With optB88-vdW, we obtain for the (010) surface of ScRh6Ga5 in Cmmm (6.4 Å film) (remark: doubtful: it includes the strain energy of another functional's geometry) a surface energy of 1.47 J/m2.
With HSEsol, we obtain for the (100) SrIrSi surface in P4/nmm (10.2 Å thick film) (remark: doubtful: it includes the strain energy of another functional's geometry) a surface energy of 1.28 J/m2.
Calculations on the (001) MoAl$_2$ surface in Cmcm (7.3 Å thick film) with r2SCAN+D3(BJ) yield a surface energy of 2.73 J/m2.
With LDA, we obtain for the (001) Sr$_2$Pt$_2$Al$_3$ surface in C2/m (6.5 Å thick film) (remark: doubtful: it includes the strain energy of another functional's geometry) a surface energy of 1.36 J/m2.
Calculations on the (010) La$_3$In$_2$Ga$_2$ surface in C2/m (4.1 Å thick film) with PET-OMat-S (machine-learned potential) yield a surface energy of 0.85 J/m2.
Calculations on the (100) ZrCoBC surface in P4/nmm (6.7 Å thick film) with vdW-DF3-opt1 (remark: doubtful: it includes the strain energy of another functional's geometry) yield a surface energy of 3.19 J/m2.
With r2SCAN+SOC, we obtain for the (10$\bar{1}$0) Hf$_6$AlAs$_2$ surface in P$\bar{6}$2m (18.8 Å thick film) (remark: doubtful: it includes the strain energy of another functional's geometry) a surface energy of 1.83 J/m2.
Calculations on the (101) surface of Pt2Ni3 in I4/mmm (10.6 Å film) with HSE06 (remark: doubtful: it includes the strain energy of another functional's geometry) yield a surface energy of 1.82 J/m2.
Calculations on the (111) surface of L12 Pt3Sn in Pm-3m (6.9 Å film) with r2SCAN+SOC yield a surface energy of 1.38 J/m2.
Calculations on the (11$\bar{2}$0) ordered Ba$_{0.5}$Ca$_{0.5}$AuAs surface in P$\bar{3}$m1 (8.9 Å thick film) with r2SCAN (remark: doubtful: it includes the strain energy of another functional's geometry) yield a surface energy of 0.79 J/m2.
Calculations on the (10$\bar{1}$0) LaPt$_4$Zn$_2$Al surface in R$\bar{3}$m (3.7 Å thick film) with r2SCAN yield a surface energy of 1.37 J/m2.
With TM, we obtain for the (001) surface of La2In in Pnma (9.8 Å film) (remark: doubtful: it includes the strain energy of another functional's geometry) a surface energy of 1.10 J/m2.
With r2SCAN+rVV10, we obtain for the (001) Ba$_4$InO surface in I4$_1$/a (4.5 Å thick film) a surface energy of 0.40 J/m2.
With LDA, we obtain for the (11$\bar{2}$0) AgAl$_7$ surface in R$\bar{3}$m (5.7 Å thick film) (remark: doubtful: it includes the strain energy of another functional's geometry) a surface energy of 1.10 J/m2.
Calculations on the (100) Co$_2$Pt surface in Pnma (10.3 Å thick film) with HSE03 (remark: doubtful: it includes the strain energy of another functional's geometry) yield a surface energy of 1.92 J/m2.
Calculations on the (001) Fr$_5$HF$_4$ surface in I4/m (6.1 Å thick film) with PET-MAD-S 1.6 (machine-learned potential) yield a surface energy of 0.05 J/m2.